Simulation summary

Q: What does BEEF-vdW on rev-vdW-DF2 geometries give for an ordered monolayer of the phosphonic acid C7H9O3P (R-PO(OH)2 → RPO3H* + H*, R = benzyl, H* on a surface anion) on unmodified AlN (10-10) surface (4.32 molecules per nm², 2 per cell) (remark: this kind of calculation missed its lab check; such changes were mostly too negative; protons moved, so the layer isn't quite the equation's product; the molecules pull a cation off the surface, and may etch it)?
A: The ΔΦ (vacuum level shift, no band bending) is 0.37 eV.

Q: What does r2SCAN+rVV10 on rev-vdW-DF2 geometries give for an ordered monolayer of the phosphonic acid C11H25O4P (R-PO(OH)2 → RPO3H* + ½ H2, R = 11-hydroxyundecyl) on unmodified NiAl (110) surface (3.46 molecules per nm², 2 per cell) (remark: this kind of calculation missed its lab check; such changes were mostly too negative)?
A: The coating-induced work function change is -1.32 eV.